Formula; Space group; System; Method; Remark; Result
NbRu2Ni; P4/mmm; Zr substituting for Nb, 1 in 8; rev-vdW-DF2; -; mean density of states in a window of roughly ±0.4 eV centred on E_F 0.861 states/eV per atom
Ca3Mg2Al7; -; (100) film, about 14 Å thick (on the ordered crystal's own axes), with Sn for the outermost Al; SCAN+rVV10; doubtful: a label or description may not fit the structure that was computed; mean density of states in a window of roughly ±0.2 eV centred on E_F 0.391 states/eV per atom
Ti6NbBi; Amm2; Bi-site Sb, 1 out of 4; DFT (r2SCAN); -; substitution energy E_sub -1.0 eV
La3YCo2In2; Cm; -; DFT (PBEsol); -; formation energy from the elements -0.3 eV per atom
CoAlSi; P21/m; neutral Si antisite on the Co site, vs. pure elements, 36 atoms/cell; DFT (r2SCAN); -; formation energy E_f 2.2 eV
Sc8Ge3BiTe4; R-3m; neutral Ge antisite on the Te site (site 2 of 2), vs. pure elements, 32 atoms/cell; r²SCAN+SOC; doubtful: it includes the strain energy of another functional's geometry; formation energy E_f 1.9 eV
GaAl5N3P3; P3m1; -; PBEsol0; doubtful: the cell isn't fully relaxed; "computed max. energy gap near E_F 0.890 eV; computed energy separation between the highest filled and lowest empty states 0.890 eV"
caesium hexafluorobromate; R-3; -; hybrid DFT (HSE06); doubtful; directional harmonic mean hole mass ⟨1/m_h*⟩⁻¹ 4.109 m_0
zinc-blende mercuric telluride; -; Hg-site Fe, 1 out of 16; DFT (LDA); doubtful: it includes the strain energy of another functional's geometry; substitution energy E_sub 1.4 eV
Hf2WSi3C6; P3m1; -; TASK; -; mean density of states in a window of roughly ±0.4 eV centred on E_F 0.162 states/eV per atom
CuNiCo6Al4; I4/mmm; -; PET-OMat-S (machine-learned potential); -; formation energy from the elements -0.3 eV per atom
Cr5Rh; P4/mmm; -; DFT (PBEsol); doubtful; "mean density of states in a window of roughly ±0.4 eV centred on E_F 1.032 states/eV per atom; spin polarization P close to the Fermi level 15.53 %; maximum spin magnetic moment on a single atom 1.045 Bohr magnetons"